{"compound": "wurtzite-kesterite ZnCu2SiS4", "system": "CB electrons", "method": "r2SCAN + SOC", "largest ratio of power factor to scattering time at 300 K [×10¹⁰ W/(m K² s)]": 12, "largest ratio of power factor to scattering time at 600 K [×10¹⁰ W/(m K² s)]": 31, "largest ratio of power factor to scattering time at 900 K [×10¹⁰ W/(m K² s)]": 50}